Simulation summary

When a substitutional lutetium impurity at the yttrium site (Lu_Y) (next to 3 Bi, 2 Ga and 10 Y) in Bi3Ga3Y10 (#189) (1 in 20) is calculated with HSE06 hybrid DFT, the DOS near E_F (about ±0.4 eV) is 0.476 states/eV per atom. We ran rev-vdW-DF2 on In substituting for Al in Ni4AlGe (Pmc21) (1 in 4) and found that its DOS near E_F (about ±0.4 eV) is 0.540 states/eV per atom. When a substitutional hafnium impurity at the zirconium site (Hf_Zr) in Fe3VZr2 (#166) (1 in 8) is calculated with DFT (PBEsol), the DOS near E_F (about ±0.4 eV) is 1.024 states/eV per atom, the spin polarization near E_F is -19.70 %, the net spin magnetic moment per cell is 6.681 Bohr magnetons and the max. atomic spin moment m_s is 0.873 Bohr magnetons. We ran r2SCAN meta-GGA on Li3MgAl4 (P-4m2) and found that its DOS near E_F (about ±0.4 eV) is 0.301 states/eV per atom. We ran DFT (PBEsol) on Ti substituting for Sc in ScZrRh2 (P4/mmm) (1 in 8) and found that its DOS near E_F (about ±0.4 eV) is 0.800 states/eV per atom. When a substitutional oxygen impurity at the nitrogen site (O_N) (site 2 of 5) in Al4Ga2N5As (#8) (1 in 10) is calculated with DFT (PBEsol), the DOS near E_F (about ±0.4 eV) is 0.101 states/eV per atom. When a substitutional carbon impurity at the nitrogen site (C_N) (next to 5 Hf and 1 Zr) in Zr2Hf3N4 (#12) (25% C) is calculated with v2-sregTM, the DOS near E_F (about ±0.4 eV) is 0.366 states/eV per atom. When Cu3Ni4 (#139) is calculated with DFT (PBEsol), the DOS near E_F (about ±0.4 eV) is 1.157 states/eV per atom, the spin polarization near E_F is -40.91 % and the max. atomic spin moment m_s is 0.446 Bohr magnetons. We ran r2SCAN+D3(BJ) on Fe4S2TeSe (#99) and found that its DOS near E_F (about ±0.4 eV) is 0.661 states/eV per atom and its energy of mixing ΔE_mix (reference states: Fe2SSe and Fe2STe, both in space group P4mm) is 0.629 meV atom⁻¹. When RuLa3 (#62) is calculated with DFT (PBEsol), the DOS near E_F (about ±0.4 eV) is 1.137 states/eV per atom. We ran HSE06 hybrid DFT on a neutral native gold interstitial (Au_i) in AuPd3Ca (#74) (30-atom cell) and found that its DOS near E_F (about ±0.4 eV) is 0.321 states/eV per atom. We ran HSE06 hybrid DFT on MgZn2-type Cd2Ca and found that its DOS near E_F (about ±0.4 eV) is 0.384 states/eV per atom. When a neutral yttrium-on-calcium antisite defect (Y_Ca) in Pd5YCaGe2 (#123) (36-atom cell) is calculated with DFT (PBEsol), the DOS near E_F (about ±0.4 eV) is 0.453 states/eV per atom. We ran DFT (PBEsol) on a substitutional molybdenum impurity at the titanium site (Mo_Ti) in D022 titanium trialuminide (1 in 9) and found that its DOS near E_F (about ±0.4 eV) is 0.405 states/eV per atom. We ran DFT (PBEsol) on Mn substituting for Cu (site 1 of 2) in Cu3V2O8 (P21/c) (1 in 6) (remark: not the ground state) and found that its DOS near E_F (about ±0.4 eV) is 0.259 states/eV per atom, its spin polarization near E_F is -53.62 %, its net spin magnetic moment per cell is 7.999 Bohr magnetons and its max. atomic spin moment m_s is 3.223 Bohr magnetons. We ran DFT (PBEsol) on a neutral tin-on-copper antisite defect (Sn_Cu) in Sn4In2CuAu (#156) (32-atom cell) and found that its DOS near E_F (about ±0.4 eV) is 0.418 states/eV per atom. When Ta4Ba3O12 (#229) is calculated with OFR2, the DOS near E_F (about ±0.4 eV) is 0.165 states/eV per atom. When a substitutional phosphorus impurity at the boron site (P_B) (6-fold site) in Ru2B3 (#194) (1 in 24) is calculated with r2SCAN meta-GGA, the DOS near E_F (about ±0.4 eV) is 0.234 states/eV per atom. We ran r2SCAN meta-GGA on a neutral native nitrogen interstitial (N_i) in CrVTi4N6 (#12) (24-atom cell) (remark: doubtful: the cells may be in different spin or electronic states, so their differences needn't come from the stated change) and found that its DOS near E_F (about ±0.4 eV) is 0.366 states/eV per atom, its spin polarization near E_F is -1.77 % and its net spin magnetic moment per cell is 4.092 Bohr magnetons. We ran r2SCAN meta-GGA on a neutral cobalt-on-niobium antisite defect (Co_Nb) (site 2 of 2) in Co12Nb2TaTi (#160) (48-atom cell) and found that its DOS near E_F (about ±0.4 eV) is 0.692 states/eV per atom, its spin polarization near E_F is -77.45 %, its net spin magnetic moment per cell is 30.45 Bohr magnetons and its max. atomic spin moment m_s is 2.064 Bohr magnetons. We ran HSE06 hybrid DFT on Pt3Ba (#12) and found that its DOS near E_F (about ±0.4 eV) is 0.423 states/eV per atom. We ran r2SCAN meta-GGA on a substitutional aluminum impurity at the indium site (Al_In) in In4Ag3Ba (#123) (25% Al) and found that its DOS near E_F (about ±0.4 eV) is 0.420 states/eV per atom. We ran r2SCAN+rVV10 on Ti3Co5 (Pbam) and found that its DOS near E_F (about ±0.4 eV) is 0.682 states/eV per atom, its spin polarization near E_F is -6.52 % and its max. atomic spin moment m_s is 1.523 Bohr magnetons. When Ru5CuNi4Co4 (#6) is calculated with r2SCAN meta-GGA, the DOS near E_F (about ±0.4 eV) is 1.098 states/eV per atom, the spin polarization near E_F is -24.85 % and the max. atomic spin moment m_s is 2.028 Bohr magnetons.